When BaAuGa intermetallic (space group P2_13) is calculated with PBEsol+SOC, the resistivity rise at 300 K is 0.34 % per K, the resistivity at 77 K is 18 μΩ cm, the resistivity of 8nm wire along best of three axes at 300 K is 150 μΩ cm, the current weighted mean free path at 300 K is 8.1 nm, the Drude lifetime at 300 K is 21 fs and the electronic thermal conductivity by Wiedemann Franz at 300 K is 8.7 W/(m K).
When the thorium phosphide ThP (space group Fm-3m) is calculated with PBEsol+SOC, the resistivity rise at 300 K is 0.37 % per K, the resistivity at 77 K is 1.9 μΩ cm, the resistivity of 8nm wire along best of three axes at 300 K is 21 μΩ cm, the current weighted mean free path at 300 K is 9.8 nm, the Drude lifetime at 300 K is 13 fs and the electronic thermal conductivity by Wiedemann Franz at 300 K is 59 W/(m K).
When Y5MgAg4 intermetallic (space group P4/mmm) is calculated with r²SCAN, the resistivity rise at 300 K is 0.35 % per K, the resistivity at 77 K is 6.0 μΩ cm, the resistivity of 8nm wire along best of three axes at 300 K is 37 μΩ cm, the current weighted mean free path at 300 K is 5.2 nm, the Drude lifetime at 300 K is 9.6 fs and the electronic thermal conductivity by Wiedemann Franz at 300 K is 25 W/(m K).
When CrB-type CaSi (space group Cmcm) is calculated with r²SCAN, the resistivity rise at 300 K is 0.39 % per K, the resistivity at 77 K is 3.8 μΩ cm, the resistivity of 8nm wire along best of three axes at 300 K is 42 μΩ cm, the current weighted mean free path at 300 K is 9.4 nm, the Drude lifetime at 300 K is 18 fs and the electronic thermal conductivity by Wiedemann Franz at 300 K is 20 W/(m K).
When the rhodium tin antimonide Rh6SnSb (space group Fm-3m) is calculated with r²SCAN, the resistivity rise at 300 K is 0.36 % per K, the resistivity at 77 K is 4.9 μΩ cm, the resistivity of 8nm wire along best of three axes at 300 K is 49 μΩ cm, the current weighted mean free path at 300 K is 5.0 nm, the Drude lifetime at 300 K is 11 fs and the electronic thermal conductivity by Wiedemann Franz at 300 K is 24 W/(m K).
When Tb4CoCd (space group F-43m) is calculated with r²SCAN, the resistivity rise at 300 K is 0.34 % per K, the resistivity at 77 K is 34 μΩ cm, the resistivity of 8nm wire along best of three axes at 300 K is 200 μΩ cm, the current weighted mean free path at 300 K is 2.2 nm, the Drude lifetime at 300 K is 8.6 fs and the electronic thermal conductivity by Wiedemann Franz at 300 K is 4.6 W/(m K).
When LaMg2Cu9 intermetallic (space group P6_3/mmc) is calculated with r²SCAN, the resistivity rise at 300 K is 0.36 % per K, the resistivity at 77 K is 4.1 μΩ cm, the resistivity of 8nm wire along best of three axes at 300 K is 24 μΩ cm, the current weighted mean free path at 300 K is 7.8 nm, the Drude lifetime at 300 K is 14 fs and the electronic thermal conductivity by Wiedemann Franz at 300 K is 31 W/(m K).
When C40 NbGe2 is calculated with r²SCAN, the resistivity rise at 300 K is 0.37 % per K, the resistivity at 77 K is 7.4 μΩ cm, the resistivity of 8nm wire along best of three axes at 300 K is 59 μΩ cm, the current weighted mean free path at 300 K is 4.2 nm, the Drude lifetime at 300 K is 7.2 fs and the electronic thermal conductivity by Wiedemann Franz at 300 K is 13 W/(m K).
We ran r²SCAN on stumpflite (PtSb) and found that its resistivity rise at 300 K is 0.34 % per K, its resistivity at 77 K is 4.0 μΩ cm, its resistivity of 8nm wire along best of three axes at 300 K is 32 μΩ cm, its current weighted mean free path at 300 K is 6.6 nm, its Drude lifetime at 300 K is 6.3 fs and its electronic thermal conductivity by Wiedemann Franz at 300 K is 40 W/(m K).
We ran r²SCAN on In4As3S (space group I-42m) and found that its resistivity rise at 300 K is 0.35 % per K, its resistivity at 77 K is 8.8 μΩ cm, its resistivity of 8nm wire along best of three axes at 300 K is 75 μΩ cm, its current weighted mean free path at 300 K is 6.7 nm, its Drude lifetime at 300 K is 9.4 fs and its electronic thermal conductivity by Wiedemann Franz at 300 K is 16 W/(m K).
We ran r²SCAN on the tin phosphide Sn4P3 (space group R-3m) and found that its resistivity rise at 300 K is 0.37 % per K, its resistivity at 77 K is 3.3 μΩ cm, its resistivity of 8nm wire along best of three axes at 300 K is 34 μΩ cm, its current weighted mean free path at 300 K is 9.8 nm, its Drude lifetime at 300 K is 9.9 fs and its electronic thermal conductivity by Wiedemann Franz at 300 K is 34 W/(m K).
When Y3Pd5 (space group Cmcm) is calculated with r²SCAN, the resistivity rise at 300 K is 0.35 % per K, the resistivity at 77 K is 4.4 μΩ cm, the resistivity of 8nm wire along best of three axes at 300 K is 40 μΩ cm, the current weighted mean free path at 300 K is 11 nm, the Drude lifetime at 300 K is 19 fs and the electronic thermal conductivity by Wiedemann Franz at 300 K is 34 W/(m K).
When rock salt ThC (space group Fm-3m) is calculated with r²SCAN, the resistivity rise at 300 K is 0.39 % per K, the resistivity at 77 K is 6.0 μΩ cm, the resistivity of 8nm wire along best of three axes at 300 K is 75 μΩ cm, the current weighted mean free path at 300 K is 4.9 nm, the Drude lifetime at 300 K is 7.9 fs and the electronic thermal conductivity by Wiedemann Franz at 300 K is 14 W/(m K).
When Ca4Cu3Zn intermetallic (space group Pmm2) is calculated with r²SCAN, the resistivity rise at 300 K is 0.35 % per K, the resistivity at 77 K is 3.2 μΩ cm, the resistivity of 8nm wire along best of three axes at 300 K is 19 μΩ cm, the current weighted mean free path at 300 K is 9.9 nm, the Drude lifetime at 300 K is 15 fs and the electronic thermal conductivity by Wiedemann Franz at 300 K is 43 W/(m K).
We ran r²SCAN on Ti6Si2B (space group P-62m) and found that its resistivity rise at 300 K is 0.41 % per K, its resistivity at 77 K is 2.3 μΩ cm, its resistivity of 8nm wire along best of three axes at 300 K is 19 μΩ cm, its current weighted mean free path at 300 K is 6.6 nm, its Drude lifetime at 300 K is 20 fs and its electronic thermal conductivity by Wiedemann Franz at 300 K is 26 W/(m K).
When La8AsSe3S4 (space group R-3m) is calculated with r²SCAN, the resistivity rise at 300 K is 0.35 % per K, the resistivity at 77 K is 6.8 μΩ cm, the resistivity of 8nm wire along best of three axes at 300 K is 59 μΩ cm, the current weighted mean free path at 300 K is 6.3 nm, the Drude lifetime at 300 K is 12 fs and the electronic thermal conductivity by Wiedemann Franz at 300 K is 20 W/(m K).